First-principles data

r2SCAN gives MgBe2Se3 (space group Cmc21) a shear modulus μ of 36 GPa and an E of 91 GPa. PBEsol predicts that InZnTi2 (space group #123) has a shear modulus μ of 54 GPa and an E of 141 GPa. r2SCAN gives Al4GeO8 (space group #12) a shear modulus μ of 109 GPa and an E of 276 GPa. r2SCAN gives FeMo4Hf9 (space group #194) a shear modulus μ of 48 GPa and an E of 130 GPa. r²SCAN+U predicts that CsV3O12Se2 (space group #173) has a shear modulus μ of 24 GPa and an E of 59 GPa. r2SCAN predicts that Rh4GeSb3 (space group #6) has a shear modulus μ of 66 GPa and an E of 173 GPa. r²SCAN+rVV10 gives HgAg2GeTeSe3 (space group #8) a shear modulus μ of 13 GPa and an E of 34 GPa. r²SCAN+rVV10 predicts that ZnSr2Li2 (space group #15) has a shear modulus μ of 7 GPa and an E of 19 GPa. r2SCAN gives Pr2O2Se (space group P-3m1) a shear modulus μ of 55 GPa and an E of 141 GPa. r2SCAN predicts that HfSc4N5 (space group #166) has a shear modulus μ of 175 GPa and an E of 417 GPa. r²SCAN+U gives NiCsAsO4 (space group #148) a shear modulus μ of 25 GPa and an E of 64 GPa. r²SCAN+rVV10 gives ScYO3 (space group #62) a shear modulus μ of 91 GPa and an E of 235 GPa. r2SCAN predicts that AlNi3O6 (space group #11) has a shear modulus μ of 79 GPa and an E of 200 GPa. r2SCAN predicts that YCo (space group Pm-3m) has a shear modulus μ of 49 GPa and an E of 121 GPa. r2SCAN gives Ta2Sr4O9 (space group #165) a shear modulus μ of 42 GPa and an E of 112 GPa. r2SCAN gives Al3BaSi (space group #107) a shear modulus μ of 39 GPa and an E of 96 GPa. r2SCAN gives GaCuSiSe4 (space group #82) a shear modulus μ of 27 GPa and an E of 68 GPa. r2SCAN predicts that Fe5Ir3 (space group Cmmm) has a shear modulus μ of 115 GPa and an E of 296 GPa. r2SCAN gives B2 AlLi a shear modulus μ of 27 GPa and an E of 67 GPa. r²SCAN+U gives VBiCa2O6 (space group #36) a shear modulus μ of 32 GPa and an E of 82 GPa. r2SCAN gives ZnBa2TeO6 (space group #225) a shear modulus μ of 60 GPa and an E of 156 GPa. r2SCAN gives ZnPtCa2 (space group #38) a shear modulus μ of 23 GPa and an E of 59 GPa. r²SCAN+U predicts that MgBr2 (space group #164) has a shear modulus μ of 9 GPa and an E of 22 GPa. r2SCAN gives NiMoTi3 (space group #160) a shear modulus μ of 64 GPa and an E of 169 GPa.